First-principles data

At the HISS level, H_i near the a-Al2O3/a-InGa3Zn2O8 interface (0.6 Å into the amorphous Al2O3 from interface 1, bonded to 1 O at charge +1, bonded to 2 O at charge -1) (remark: one site in one model; one charge is only metastable; the H stays a proton, with its electrons on the stack's own atoms; the same calculation in HSE06 missed its lab check) shows a +1/0 CTL referenced to the VBM of amorphous InGa3Zn2O8 of 5.90 eV and a +1/-1 CTL referenced to the VBM of amorphous InGa3Zn2O8 of 4.25 eV.